DFT results

* stishovite (SiO2) (space group P42/mnm), boron incorporated on the silicon sublattice, 1 in 8: PBEsol+D3 (remark: doubtful: it includes the strain energy of another functional's geometry) substitutional energy 4.9 eV
* trigonal Mo4SSe3Te4 (space group P3m1), arsenic incorporated on the tellurium sublattice (site 4 of 4), 1 in 12: r2SCAN (remark: doubtful: it includes the strain energy of another functional's geometry) substitutional energy 0.6 eV
* alpha-GeTe (space group R3m), gallium incorporated on the germanium sublattice, 1 in 16: PBEsol substitutional energy -0.1 eV
* NaMo3S3 (space group P63/m), Ag substituting for Na, 1 in 4: PBE (remark: doubtful) substitutional energy 2.4 eV